Calculated properties

compound & symmetry & system & functional & remark & result \\
\hline
SrMg2F6 & P-31m & - & DFT-PBEsol & - & calculated bandgap energy 7.0 eV \\
Ti$_{3}$Al$_{3}$Si$_{2}$C$_{4}$ & P$\bar{3}$m1, no. 164 & - & DFT-r2SCAN & - & density of states within about 0.4 eV of the Fermi energy 0.242 states/eV per atom \\
Sr$_{2}$MgPoO$_{6}$ & C2/m, no. 12 & Te replacing Po, 1 out of 4 & CAM-B3LYP & doubtful: the cell isn't fully relaxed & calculated widest DOS gap near the Fermi level E$_{F}$ 6.098 eV; calculated occupied-unoccupied gap 6.098 eV \\
InGa$_{4}$P$_{4}$As & Cm, no. 8 & - & DFT-HSE06 & - & calculated lowest direct bandgap 2.025 eV \\
HfZr$_{2}$CN$_{2}$(001) surface & I4/mmm, no. 139 & 13.8 Å thick film & DFT (LDA) & - & density of states within about 0.2 eV of the Fermi energy 0.258 states/eV per atom \\
Ti$_{4}$W$_{4}$C$_{5}$ & R3m, no. 160 & O replacing C (site 2 of 3), 1 out of 10 & DFT (LDA) & - & density of states within about 0.4 eV of the Fermi energy 0.512 states/eV per atom \\
ZrRh$_{2}$Cu & Fm$\bar{3}$m, no. 225 & - & DFT-HSE06 & - & density of states within about 0.4 eV of the Fermi energy 0.449 states/eV per atom \\
holmium dodecaboride(001) surface & Fm$\bar{3}$m, no. 225 & 3.7 Å thick film & DFT-PBEsol & - & magnetic moment 0.3 μ_B/atom \\
D022 titanium trialuminide & I4/mmm, no. 139 & Hg replacing Al (site 1 of 2), 1 out of 27 & mBEEF & doubtful: it includes the strain energy of another functional's geometry & ΔE$_{sub}$ 1.1 eV \\
LaTi2FeO6 & R3 & neutral Fe-on-La antisite, 40-atom cell & optB88-vdW & - & density of states within about 0.4 eV of the Fermi energy 0.499 states/eV per atom; degree of spin polarisation around E$_{F}$ -83.04 %; total magnetization of the cell 17 μ_B; largest atomic spin magnetic moment 3.501 μ_B \\
Cs$_{2}$BiF$_{6}$(111) surface & Fm$\bar{3}$m, no. 225 & 10.7 Å thick film & r2SCAN+SOC & - & work function Φ 5.5 eV \\
Au2CuSn3 & C2/m & - & r2SCAN+SOC & doubtful: it includes the strain energy of another functional's geometry & enthalpy of formation -0.1 eV atom⁻¹ \\
HfSi$_{4}$Ge$_{2}$C$_{7}$ & Cm, no. 8 & - & PET-OMAD-S (machine-learned potential) & - & volume per atom 12 Å^3/atom \\
Li$_{2}$YBiTe$_{4}$ & P2/m, no. 10 & neutral Y-site vacancy, 32-site supercell, all Δμ = 0 relative to the elemental phases & PET-OMat-S (machine-learned potential) & - & formation enthalpy 5.9 eV \\
Fr$_{2}$HCl(11$\bar{2}$0) surface & R$\bar{3}$m, no. 166 & 14.2 Å thick film & PET-MAD-S 1.6 (machine-learned potential) & - & surface energy σ 0.2 J m-2 \\
Yb$_{2}$GdIn$_{3}$ & P$\bar{3}$m1, no. 164 & - & DFT (LDA) & - & magnetic moment 1.2 μ_B/atom \\